Simulation summary

* clean TiN(100), reaction pyrrole → NC4H4* + H* (by N-H scission, with the H going to the surface's N), cell footprint 1.16 nm²: r²SCAN+rVV10 length of the H-N bond created by the reaction, measured in the product 1.02 Å
* a-Si3N4 surface bearing 4.3 NH2 groups and 4.3 NH groups per nm², reaction FC6H4NH2 → C6H5FN* + H* (by N-H scission, opening one of the surface's Si-N bonds), cell footprint 1.16 nm²: r²SCAN+rVV10 (remark: its edge-sharing tetrahedra may be unusually reactive; one patch of a glass that a learned potential made; the slab has a lower form) length of the H-N bond created by the reaction, measured in the product 1.01 Å, length of the N-Si bond created by the reaction, measured in the product 1.76 Å